Calculated properties

At the r2SCAN+U level, Ba10MgMn6O24F2 (P1, #1) shows a net magnetization of 0.33 μB/atom.
At the HSE06 hybrid DFT level, NaLiYb2F8 (Cmcm, #63) shows a calculated min. direct gap of 6.67 eV.
According to r2SCAN+U, Ca2ZrVO6 (C2/m, #12) has a single-crystal elastic constant C11 of 305 GPa, a single-crystal elastic constant C12 of 90.5 GPa, a single-crystal elastic constant C13 of 138 GPa, a single-crystal elastic constant C22 of 293 GPa, a single-crystal elastic constant C23 of 117 GPa and a single-crystal elastic constant C33 of 314 GPa.
At the r2SCAN meta-GGA level, Cs2Mg(H2P2O7)2·2H2O (P-1, #2) shows a single-crystal elastic constant C44 of 8.3 GPa, a single-crystal elastic constant C55 of 7.6 GPa, a single-crystal elastic constant C66 of 10.9 GPa, a single-crystal elastic constant C14 of -0.2 GPa, a single-crystal elastic constant C15 of 1.6 GPa and a single-crystal elastic constant C16 of 9.6 GPa.
At the r2SCAN meta-GGA level, Co2PdPt9 (P4/mmm, #123) shows a N_3d(E_F) of Co in states/(eV·Co atom) of 0.53, a N_4d(E_F) of Pd in states/(eV·Pd atom) of 0.68 and a N_5d(E_F) of Pt in states/(eV·Pt atom) of 0.86.
According to r2SCAN+rVV10, C10H8N2O4 (C2/c, #15) has an electron effective mass of 15.00 m_e.
According to r2SCAN meta-GGA, Mg6IrZn12 (R-3) has an interband imaginary permittivity ε″ at 0.5 eV of 120, an interband imaginary permittivity ε″ at 0.75 eV of 75, an interband imaginary permittivity ε″ at 1 eV of 68, an interband imaginary permittivity ε″ at 1.25 eV of 50, an interband imaginary permittivity ε″ at 1.5 eV of 37 and an interband imaginary permittivity ε″ at 2 eV of 22.
At the r2SCAN meta-GGA level, KNaBe2F6 (C2/c) shows an electron mass 25° off the c-axis of 0.59 m_e and an effective mass of electrons in the plane perpendicular to that direction of 0.61 m_e.